A Cr atom occupying a Mg lattice site in rock-salt MgO (Q = +2, S = 1, pseudo-C2h symmetry) was studied in HSE, where its total spin-up minus spin-down population of the Cr atoms equals 1.98 electrons, its total spin-up minus spin-down population of the Mg atoms equals 0.01 electrons and its total spin-up minus spin-down population of the O atoms equals 0.01 electrons.